CsIF6 (R-3m) was studied in PBEsol (remark: doubtful: two programs disagree under PBEsol), where its 50th-percentile optical transition energy equals 7.631 eV.
MgZnSiO4 (Cm) was studied in PBEsol, where its 50th-percentile optical transition energy equals 10.41 eV.
Within mBJ, ZrSeTe (I212121) is found to have a 50th-percentile optical transition energy of 3.811 eV.
Within r²SCAN, Bi2Ge2O7 (C2/m) is found to have a 50th-percentile optical transition energy of 7.272 eV.